DFT results

Zn2SrCl4F2 (space group C2/m) / DFT (PBEsol) (remark: doubtful) / mh* (harmonic average over directions): 2.159 m_e
AgGeNS (space group C2/c) / WC (remark: doubtful) / mh* (harmonic average over directions): 1.946 m_e
BiTaO5 (space group P4/n) / DFT (r2SCAN) / mh* (harmonic average over directions): 1.883 m_e
ZnCa2PAs (space group Cmc21) / r²SCAN+D3(BJ) / mh* (harmonic average over directions): 0.388 m_e
Y2KF7 (space group Cmmm) / DFT (PBEsol) (remark: doubtful) / mh* (harmonic average over directions): 1.858 m_e
Na2HPS4 (space group P1) / TASK / mh* (harmonic average over directions): 1.812 m_e
Zn8SeTe7 (space group P3m1) / DFT-LDA / mh* (harmonic average over directions): 0.203 m_e
Sc2MgGeO6 (space group R-3) / DFT (r2SCAN) (remark: doubtful) / mh* (harmonic average over directions): 5.415 m_e
Ga3AlSe6 (space group P1) / DFT (PBEsol) / mh* (harmonic average over directions): 0.402 m_e / isotropic shear modulus μ (Hill approximation): 21.42 GPa / Young's modulus E in the Hill approximation: 52.55 GPa / Poisson's ratio (Hill): 0.227 / longitudinal sound velocity vl (polycrystalline): 3.550 km/s
GaAl2As3 (space group C222) / WC / mh* (harmonic average over directions): 0.179 m_e
Sr2TlInBr2Cl4 (space group P1) / DFT (PBEsol) (remark: doubtful: two programs disagree under PBEsol) / mh* (harmonic average over directions): 3.501 m_e
AlNbO4 (space group P2/c) / mBJ (remark: doubtful) / mh* (harmonic average over directions): 1.803 m_e
RuNbAs (space group F-43m) / DFT (PBEsol) (remark: doubtful: the gap is so narrow that the bands may be inverted) / mh* (harmonic average over directions): 0.611 m_e
CuSrLiCl5F (space group P1) / DFT (r2SCAN) (remark: doubtful) / mh* (harmonic average over directions): 1.559 m_e
Ba3SrS4 (space group R-3m) / DFT (r2SCAN) / mh* (harmonic average over directions): 0.617 m_e
MgHgZn2Te4 (space group P-4m2) / PBEsol+D3 / mh* (harmonic average over directions): 0.211 m_e / isotropic shear modulus μ (Hill approximation): 14.59 GPa / Young's modulus E in the Hill approximation: 40.25 GPa / elastic stiffness coefficient c11: 83.87 GPa / elastic stiffness coefficient c12: 34.13 GPa